hybrid DFT (HSE06) run on Ga₃AlP₄ (P4̄3m, no. 215), Mo interstitial (Moᵢ), ordered compound, μi set to the pure elements (remark: a lower state may be missing; a hybrid suits this metal reservoir poorly; not checked against measurements) finished: defect formation energy with EF halfway between the VBM and CBM = 3.31 eV, favored charge state for the Fermi level at the gap center = 0.00 e, formation energy E_f of the defect with charge +2 for a Fermi level at the top of the valence band = 1.74 eV, formation energy E_f of the defect with charge +1 for a Fermi level at the top of the valence band = 2.23 eV, formation energy E_f of the defect with charge 0 for a Fermi level at the top of the valence band = 3.31 eV
r2SCAN+rVV10 with HSE06 band edges run on rhombohedral antimony(III) telluride, Li interstitial (Liᵢ), μi = μi(pure element) for every species (remark: an unsure finite-size correction; a lower state may be missing; not checked against measurements) finished: defect formation energy with EF halfway between the VBM and CBM = -1.11 eV, favored charge state for the Fermi level at the gap center = 1 e
hybrid DFT (HSE06) run on MgAl2O4 spinel (Fd-3m), interstitial Ti, with the pure elements as reservoirs (remark: a lower state may be missing; a hybrid suits this metal reservoir poorly; not checked against measurements) finished: defect formation energy with EF halfway between the VBM and CBM = 2.15 eV, favored charge state for the Fermi level at the gap center = 3 e, formation energy E_f of the defect with charge +4 for a Fermi level at the top of the valence band = -10.96 eV, formation energy E_f of the defect with charge +3 for a Fermi level at the top of the valence band = -8.62 eV, formation energy E_f of the defect with charge +2 for a Fermi level at the top of the valence band = -4.42 eV, formation energy E_f of the defect with charge +1 for a Fermi level at the top of the valence band = 1.80 eV
rev-vdW-DF2 with HSE06 band edges run on MgZnO₂ (Pmc2₁, no. 26), Au substituting for Mg (Au_Mg), ordered compound, μi set to the pure elements (remark: not checked against measurements) finished: defect formation energy with EF halfway between the VBM and CBM = 7.41 eV, favored charge state for the Fermi level at the gap center = 0.00 e